Calculated properties

Calculations on Co₂CrGe [P4/mmm] with WC yield a net spin moment of 1.00 μ_B/atom. With LAK, we obtain for Sr2MnReO6 [Fm-3m] (at 4 GPa) (remark: doubtful) a net spin moment of 0.19 μ_B/atom. In the lab, Sr2MnReO6 (double perovskite, P21/c) at ambient pressure shows a saturation moment per atom of 0.28 μB (4.2 K, at 5 T). With hybrid DFT (HSE06), we obtain for Al₃Fe₅ [Cmmm] (+1.5% uniaxial strain along [001]) (remark: doubtful: the cells may be in different spin or electronic states, so their differences needn't come from the stated change) a net spin moment of 1.60 μ_B/atom. With DFT (r2SCAN), we obtain for CrCu2ZnN [P4/mmm] (-4.5% biaxial strain in the (001) plane) a net spin moment of 0.61 μ_B/atom. With DFT (LDA), we obtain for Co₃HfB₂ [P6/mmm] (on the lattice of VCo3B2) a net spin moment of 0.00 μ_B/atom. Calculations on Ru₄MnGe₃ [I4/mmm] with WC yield a net spin moment of 0.00 μ_B/atom. Calculations on Pt₇MnSi₂ [I4/mmm] (-2% uniaxial strain along [001]) with DFT (r2SCAN) yield a net spin moment of 0.46 μ_B/atom. Calculations on Cu₃Co [Cmcm] (spins 90° spiral) with DFT (LDA) yield a net spin moment of 0.00 μ_B/atom. With DFT (PBEsol), we obtain for Zn₄Fe₅Si [P4/mmm] a net spin moment of 0.88 μ_B/atom. With HSEsol, we obtain for PdCoIr₂Si₂ [P3m1] (-2% biaxial strain in the (0001) plane) a net spin moment of 0.32 μ_B/atom. With vdW-DF-cx, we obtain for Ni₄Pt₇ [P-1] (+2% biaxial strain in the (010) plane) a net spin moment of 0.44 μ_B/atom. Calculations on Dy2CuGa [P4/mmm] (-2.25% uniaxial strain along [001], other dimensions held) with PBEsol+SOC (remark: not the ground state) yield a net spin moment of 2.30 μ_B/atom.